Computed values

r²SCAN+D4 predicts that Mg₄SSeTe₂ (Cm) (remark: doubtful: it includes the strain energy of another functional's geometry) has an energy relative to the Pm order with 46% unlike pairs of -7.927 meV/atom.